crystal & symmetry & case & functional & largest paramagnetic-state d-shell local moment at long times [μ_B] & largest instantaneous d-electron local moment [μ_B] & quasiparticle mass renormalisation \\
\hline
MgMo2O4 & Fd-3m & at 12 GPa & PBEsol+DMFT & 0.310 & 1.726 & 1.383 \\